Computed values

crystal	symmetry	system	method	remark	substitution energy [eV]
Ti4NiC2	Cmcm	Al substituting for Ni, 1 in 6	r²SCAN+rVV10	-	0.58
Hf2Ge	I4/mcm	Ga replacing Ge (Ga_{Ge}), 1 in every 8 substituted	r²SCAN+SOC	doubtful: it includes the strain energy of another functional's geometry	0.58
NbEuO4	C2/c	Hf replacing Eu (Hf_{Eu}), 1 in every 4 substituted	DFT-HSE06	doubtful: it includes the strain energy of another functional's geometry	-0.78
In2Pd7Ba3	C2/m	Zn replacing In (Zn_{In}), 1 in every 6 substituted	DFT-r2SCAN	-	0.03